Calculated properties

Crystal, Symmetry, Case, Theory, Remark, A_iso(⁶⁹Ga) [MHz], "b(⁶⁹Ga) (axial hf term, A∥ = a + 2b) [MHz]"
wurtzite GaN, P63mc, "Mg on Ga's site, charge 0, spin 1/2, about C1 symmetry, nucleus: Ga with 4 N at 1.91 to 1.96 Å, 3.8 Å from the atom with the most spin, mean of 2 alike", r²SCAN on HSE06 geometries, may not be the lowest state of this charge; the cell is far too small for this state; the isotropic part lacks core polarization; in a test radical the isotropic part was over 25% off the all-electron value, -19.7, 1.07